First-principles data

At the r²SCAN level, a Se-on-Zn antisite (SeZn) in cubic ZnSe (net charge +2 e) shows a net Bader charge of one selenium atom located 0.0 Å from the centre of the defect of 0.36 e, an avg. Bader charge (4 Se sites, 2.6 Å from defect center) of -0.53 e and an avg. Bader charge (11 Zn sites, 4.1 Å from defect center) of 0.80 e.
According to r²SCAN, (100) cleavage through a layer of substitutional Se on Mo sites in Mo in Im-3m, #229 (Se at the cleaved surface after relaxation, Se areal density 2.52 nm⁻², i.e. 1 per 4 in-plane primitive cells, uncharged cell, interlayer spacing 1.58 Å at the cut) (remark: r2SCAN probably overstates the clean faces' magnetism) has a QTAIM atomic charge q(Se) of -0.81 e, a nearest Se–Mo separation of 2.715 Å and a vertical position of Se with respect to the outermost host atom (positive outward) of 0.17 Å.